LiSiSe2 (P-1) / r2SCAN / theoretical density 3.20 g/cm^3 / energy relative to competing phases 38 meV atom⁻¹ / cohesive energy (E_coh) 3.66 eV/atom
Pr7O8Te2 (I4mm) / r2SCAN+rVV10 / theoretical density 6.13 g/cm^3 / energy relative to competing phases 111 meV atom⁻¹ / DOS(EF) 0.14 per eV per atom
Ca3Li4Si2N6 (C2/m) / r2SCAN+U ΔSCF, scaled to measurement / estimated position of the lowest-energy 4f–5d absorption of trivalent cerium 2.31 eV
Ta2Ni12LiCsO18 (C2/m) / r2SCAN+U / compression modulus 95 GPa
GaPtBa2O2 (P4/nmm) / r2SCAN / net spin moment 0.00 Bohr magnetons per atom
potassium thorium phosphate (C2/c) / r2SCAN / compression modulus 93 GPa
La2Sr3Te2O12 (P21/c) / r2SCAN / compression modulus 89 GPa
SnInF5 (P2/c) / HSE06 / calculated band gap Eg 4.30 eV
Pd3MgK2S2 (P-3m1) / HSE06 / calculated minimum vertical gap between the valence and conduction bands 0.47 eV / calculated band-gap energy (incl. SOC) 0.45 eV
Nb11Pt2N10 (R3m) / r2SCAN / cell volume per atom 11.6 Å³/atom
Ce3La6N10 (C2/m) / r2SCAN / theoretical density 6.57 g/cm^3 / cohesive energy (E_coh) 5.90 eV/atom
Pt2Li (P-3m1) / r2SCAN+D4 / net spin moment 0.00 Bohr magnetons per atom